First-principles data

[HSE06 on r2SCAN geometries] a-Ga-Zn-O (cation ratio Ga:Zn = 5:1), Zn atom (bonded to 5 O; 3.85 Å from the defect) at an O vacancy holding one H (charge +1; as H on metal; the missing O was bonded to 3 Ga; nearest metals Ga at 2.0 Å, Ga at 2.4 Å, Ga at 2.5 Å, Ga at 3.1 Å and Zn at 3.5 Å) (remark: such values missed their lab check; a learned potential made the glass): ⁶⁷Zn C_Q = -10.2 MHz
[r2SCAN+rVV10] Ge-substituted Pbca Hf0.5Zr0.5O2 (antipolar orthorhombic), Ge/(all cations) = 6.25%, Hf15Zr15Ge2O64 SQS supercell, one configuration, matched to the polar phase's (111) plane at -1% biaxial strain, own lowest-energy orientation: average Bader charge per Ge atom = 2.50 e, average Bader charge per Hf atom = 2.73 e, average Bader charge per Zr atom = 2.69 e, average Bader charge per O atom = -1.35 e
[r2SCAN+rVV10//rev-vdW-DF2] reaction TiCl* → Ti* + Cl* on Si-terminated TiSi(210) (axes b < c < a) (remark: this method puts whole depositions too far uphill): ΔE_rxn (species adsorbed separately) = 1.16 eV
[HSE06] Si dangling bond (backed by two Si and one O) with added OH near the interface of HfO2 on Si(001), at a depth of 0.6 Å in Si, measured from interface 2 between its lower (001) face and HfO2 (remark: one site in one model; the site was built around H, so may be tight; a lower structure may be missing; not checked against measurements): passivation reaction energy (negative if exothermic) exchanging atoms with O2 molecules and H2 molecules (Fermi level at mid-gap of Si) = -4.83 eV, ΔE_rxn for passivation (H2O in, 1/2 H2 out, EF at Si midgap, neg. = exothermic) = -2.22 eV
[LDA] rock-salt MgO with 2 Be for Mg in 16 formula units, one quasi-random cell, (111) film clamped to the lattice of NbN, space group P1 (remark: not checked against measurements): energy of the strained cell relative to the stress-free cell = 99.3 meV per formula unit, ⟨σ∥⟩ (tension positive) = 15.2 GPa, biaxial epitaxial strain η (negative = compressive, positive = tensile) = 5.32 %
[r²SCAN] Lu6Ni2Ga in Immm, No. 71, r²SCAN geometry, a < b < c setting: Sharvin conductance per unit area through the (001) plane = 0.185 ×10¹⁵ S/m², Sharvin conductance per unit area through the (100) plane = 0.274 ×10¹⁵ S/m², Sharvin conductance per unit area through the (010) plane = 0.213 ×10¹⁵ S/m², Sharvin conductance per unit area through the (110) plane = 0.247 ×10¹⁵ S/m², Sharvin conductance per unit area through the (101) plane = 0.240 ×10¹⁵ S/m², Sharvin conductance per unit area through the (011) plane = 0.203 ×10¹⁵ S/m²
[HSE06 ΔSCF on r2SCAN geometries] InGaZnO4 (amorphous, low density, 5.24 g/cm³), Ga atom (neighbours O at 1.84, 1.85 and 1.94 Å; H at 1.58 Å; nearest metal Ga at 3.02 Å; 1.58 Å from the defect) at an O vacancy holding one H (charge -1; as H on metal; the missing O was bonded to 2 Ga and 1 Zn; nearest metals Ga at 1.8 Å, Zn at 2.0 Å, Ga at 2.8 Å, Zn at 3.1 Å and Zn at 3.6 Å) (remark: not checked against measurements; a learned potential made the glass; it may ionize in a larger cell; metals trap two of the electrons, and in HSE06 such forms are almost never as stable as charge +1; without the cell's charged background, about 0.2 eV higher per unit of positive charge): Ga 2p XPS binding energy shift vs. the mean over Ga atoms in the defect-free film = 0.25 eV
[harmonic transition-state theory on RPBE//rev-vdW-DF2] MoH(CO)(ads) → Mo(CO)(ads) + H(ads) on the Mo(110) surface: lg(k_fwd/s⁻¹) at 200 °C = 8.9, lg(k_fwd/s⁻¹) at 300 °C = 9.7, lg(k_fwd/s⁻¹) at 400 °C = 10.3, log10 of the site-normalized backward rate constant in s⁻¹ at unit coverages, 300 °C = 11.4